Calculated properties

At the WC level, CsLiZnO$_{2}$ (P3m1, #156) shows a formation energy of -1.54 eV/atom.